* pyrochlore In$_{2}$Ir$_{2}$O$_{7}$: DFT-r2SCAN density of states at the Fermi energy including spin-orbit interaction 0.30 per eV per atom
* half-Heusler BiLaPt: r²SCAN+rVV10 density of states at the Fermi energy including spin-orbit interaction 0.011 per eV per atom